Simulation summary

Q: What does RPBE//rev-vdW-DF2 give for adsorbed atomic Br on Si-terminated TaSi$_2$(10-12) (remark: the same calculation in rev-vdW-DF2 missed its lab check on binding energies)?
A: The G$_{ads}$ (harmonic), 10 Pa, 200 °C is -1.62 eV, the G$_{ads}$ (harmonic), 10 Pa, 300 °C is -1.41 eV and the G$_{ads}$ (harmonic), 10 Pa, 400 °C is -1.21 eV.

Q: What does optB88-vdW//rev-vdW-DF2 give for C2H6 adsorbed on Mo/Si-terminated tetragonal MoSi2(110) (remark: the same calculation in rev-vdW-DF2 missed its lab check on binding energies)?
A: The G$_{ads}$ (harmonic), 10 Pa, 200 °C is 0.62 eV, the G$_{ads}$ (harmonic), 10 Pa, 300 °C is 0.83 eV and the G$_{ads}$ (harmonic), 10 Pa, 400 °C is 1.03 eV.

Task: estimate the optB88-vdW//rev-vdW-DF2 result for adsorbed HCHO on the Ni-terminated (100) surface of δ-Ni$_2$Si (axis convention b < a < c) (remark: the same calculation in rev-vdW-DF2 missed its lab check on binding energies).
Answer: G$_{ads}$ (harmonic), 10 Pa, 200 °C 0.18 eV, G$_{ads}$ (harmonic), 10 Pa, 300 °C 0.43 eV and G$_{ads}$ (harmonic), 10 Pa, 400 °C 0.68 eV

Q: What does r2SCAN+rVV10//rev-vdW-DF2 give for SiH4 adsorbed on Si-terminated MnP-type RhSi(011) (axes b < a < c) (remark: the same calculation in rev-vdW-DF2 missed its lab check on binding energies)?
A: The G$_{ads}$ (harmonic), 10 Pa, 200 °C is 0.56 eV, the G$_{ads}$ (harmonic), 10 Pa, 300 °C is 0.78 eV and the G$_{ads}$ (harmonic), 10 Pa, 400 °C is 0.99 eV.

Q: What does r2SCAN+rVV10//rev-vdW-DF2 give for Hf bearing 4 N(CH$_3$)$_2$ ligands, adsorbed on the mixed Hf–N-terminated (100) facet of HfN (remark: the same calculation in rev-vdW-DF2 missed its lab check on binding energies; the program warned about an electronic state)?
A: The G$_{ads}$ (harmonic), 10 Pa, 200 °C is -1.91 eV, the G$_{ads}$ (harmonic), 10 Pa, 300 °C is -1.53 eV and the G$_{ads}$ (harmonic), 10 Pa, 400 °C is -1.14 eV.

Q: What does rev-vdW-DF2 give for Al(C$_2$H$_5$)$_2$F* on γ-TiAl(110) with Al termination (remark: this method missed its lab check on binding energies)?
A: The G$_{ads}$ (harmonic), 10 Pa, 200 °C is -0.15 eV, the G$_{ads}$ (harmonic), 10 Pa, 300 °C is 0.15 eV and the G$_{ads}$ (harmonic), 10 Pa, 400 °C is 0.44 eV.

Task: estimate the r2SCAN+rVV10//rev-vdW-DF2 result for MoOBr$_4$ on Mo(321) (remark: the same calculation in rev-vdW-DF2 missed its lab check on binding energies; some starts fell apart, so it may be short-lived).
Answer: G$_{ads}$ (harmonic), 10 Pa, 200 °C -5.97 eV, G$_{ads}$ (harmonic), 10 Pa, 300 °C -5.69 eV and G$_{ads}$ (harmonic), 10 Pa, 400 °C -5.42 eV

Q: What does rev-vdW-DF2 give for C$_6$H$_6$ on Rh(211) (remark: this method missed its lab check on binding energies)?
A: The G$_{ads}$ (harmonic), 10 Pa, 200 °C is -1.27 eV, the G$_{ads}$ (harmonic), 10 Pa, 300 °C is -1.00 eV and the G$_{ads}$ (harmonic), 10 Pa, 400 °C is -0.74 eV.